{"formula": "a-Si0.9B0.1O1.95 deposited on SiGe", "xc": "r2SCAN", "remark": "a learned potential made the glass; this method failed its lab check", "density of the insulating layer [g/cm³]": 2.232, "insulator ε_∞": 2.149}
{"formula": "antimony occupying germanium or silicon sites at the interface of silicon grown on (001)-oriented Si0.75Ge0.25", "case": "at a coverage of 1.66 × 10¹⁴ atoms cm⁻²", "xc": "r2SCAN", "remark": "the alloy is an ordered stand-in", "ΔE_seg (Si0.75Ge0.25 bulk → interface) [eV]": 0.00, "ΔE_seg (bulk Si → interface) [eV]": -0.01, "energy to move the impurity from the Si0.75Ge0.25 interior to the silicon interior [eV]": 0.01}
{"formula": "largely disordered LuNi/a-ZrO2 gate stack, with 7 interfacial O atoms per nm²", "xc": "r2SCAN", "remark": "a learned potential made the glass", "vacuum work function of the electrode cleaved from the insulator [eV]": 3.691}
{"formula": "orthorhombic LaRh(010)/rhombohedral Ba2NF(10-14)", "xc": "r²SCAN+rVV10", "smallest cross-interface atomic separation [Å]": 2.46, "potential step due to the interface dipole [eV]": 1.74}
{"formula": "tetragonal YSi2(001)/rutile RuO2(110)", "xc": "r²SCAN+rVV10", "work per unit area to separate the interface into two free surfaces [J/m²]": 3.45, "smallest cross-interface atomic separation [Å]": 1.68, "Φ(film) − Φ(substrate) [eV]": -0.95}
{"formula": "H as an interstitial at the interface of NiGe(101) on Ge(111)", "case": "1.79×10¹⁴ per cm²", "xc": "HSE06", "remark": "an idealized interface; the same calculation in r2SCAN failed its lab check", "ΔE_seg (bulk Ge → interface) [eV]": -1.70, "ΔE_seg (NiGe bulk → interface) [eV]": -0.69, "partitioning energy (bulk NiGe minus bulk Ge) [eV]": -1.01}
{"formula": "cubic GaSb(110) with an orthorhombic LaOS(201) overlayer", "xc": "r²SCAN+rVV10 with HSE06 band edges", "valence-band edge of the film above that of the substrate [eV]": -1.30, "conduction-band edge of the film above that of the substrate [eV]": 0.60}
{"formula": "SnSe/MoS2 bilayer", "xc": "HSE06 with r²SCAN's spin-orbit shift", "computed energy gap of the bottom layer [eV]": 2.074, "computed energy gap of the top layer [eV]": 1.510}
{"formula": "fluorine in an interstitial site at the dimer-containing SiO2/Si(001) interface", "case": "at a coverage of 1.69 × 10¹⁴ atoms cm⁻²", "xc": "r2SCAN", "remark": "energies inside the insulator are largely the cost of charging the slab; a lone dopant may differ; an idealized interface; this method failed its lab check", "E(interstitial in Si interior) − E(main interface site) [eV]": 1.96, "E_rel of the interface interstitial vs. the main interface site [eV]": 0.00, "relative total energy with the impurity replacing an interfacial O atom, main interface site as zero [eV]": 0.00, "energy of an interstitial in SiO2 away from the interface, relative to the main interface site [eV]": 3.05, "site energy when replacing oxygen in the interior of SiO2, with the main interface site taken as zero [eV]": 2.43}
{"formula": "Si(111)/PtIn2 interface", "xc": "r2SCAN", "areal energy density of the interface [J/m²]": 0.65}
{"formula": "tetragonal MoSi2(001)/cubic Ag2O(110)", "xc": "r²SCAN+rVV10", "remark": "this method failed a lab check: work of separation", "work per unit area to separate the interface into two free surfaces [J/m²]": 3.44}
{"formula": "substitutional B on the Si site at the ScSi(010)/Si(001) interface", "case": "at a coverage of 0.42 × 10¹⁴ atoms cm⁻²", "xc": "r2SCAN", "remark": "another sort of site lies lower; a nearly equal site gives another shift; the Fermi level reaches a band edge; an idealized interface; this method failed its lab check", "ΔΦ_Bn (doped − undoped) [eV]": 0.00}